Simulation summary

At the r2SCAN meta-GGA level, rock-salt InTe (under 6 GPa pressure) (remark: without LO-TO splitting) shows a highest phonon wavenumber at q = 0 (without LO–TO splitting) of 111 cm-1. At the RPBE level, LaBiFe2O6 (R3) shows an average volume per atom of 13.0 Å3/atom. At the PBE+D3(BJ) level, MoSSe (P6̄m2) shows an average volume per atom of 18.4 Å3/atom. According to DFT (PBEsol), ZnCdTe₂ (R3m) has an elastic stiffness constant C33 of 81.13 GPa, an elastic stiffness constant C44 of 15.76 GPa, a Poisson's ratio (Hill) of 0.325, a polycrystalline longitudinal sound velocity of 3.441 km s⁻¹, a S-wave velocity of the polycrystalline material of 1.753 km s⁻¹ and a Θ_D (elastic) of 186.2 K. According to DFT-LDA, ilmenite-type SnMnO3 (R-3) (remark: not the ground state) has a net spin moment of 1.00 μB/atom. According to EAM (force field), Al₁₀CoMo (R3̄) (-1.5% strain applied along the [11̄00] axis) has an average volume per atom of 16.3 Å3/atom. According to HSE06@PBE, Ga₂SeS (P3m1) (-4.5% isotropic strain within the (0001) plane) has a theoretical electronic band gap of 2.19 eV. According to revTPSS, a freestanding sheet of Pb₂SSe (remark: doubtful) has a valence band maximum below the vacuum level of 4.48 eV.